According to r²SCAN, a Zn atom (bonded to 4 O; 3.56 Å from the defect) at an O vacancy holding two H (charge 0; as two H on metals; the missing O was bonded to 2 In and 2 Zn; nearest metals In at 2.2 Å, In at 2.2 Å, Zn at 2.4 Å, Zn at 3.1 Å and Zn at 3.1 Å) in non-crystalline In–Ga–Zn oxide with [In]:[Ga]:[Zn] = 2:1:3 (remark: not checked against measurements; a learned potential made the glass; with the core hole its sign may differ) has an initial-state Zn 1s core-level binding energy shift relative to the Zn average in the defect-free film of -0.25 eV and a defect-induced initial-state shift in the Zn 1s binding energy of the same atom of -0.24 eV.
According to HSE06 on r2SCAN geometries, an O atom (bonded to 1 Ga and 3 Zn; 2.96 Å from the defect) at interstitial H (charge -1; as H on metal; nearest metals Zn at 1.6 Å, In at 2.2 Å, Zn at 2.6 Å, Ga at 2.7 Å and Ga at 3.1 Å) in amorphous In-Ga-Zn oxide (In:Ga:Zn = 1:3:6) (remark: such values missed their lab check; a learned potential made the glass; usually not the lowest form at this charge; includes a lasting rearrangement of the glass) has a ¹⁷O QCC (C_Q) of 3.16 MHz.